Simulation summary

According to r2SCAN+rVV10, MnCo<sub>4</sub>Pd (P2/m, monoclinic) has a ΔH<sub>f</sub> of -0.03 eV per atom.

At the PBEsol level, AgInGeTe<sub>3</sub>S (P1, triclinic) shows a ΔH<sub>f</sub> of -0.17 eV per atom.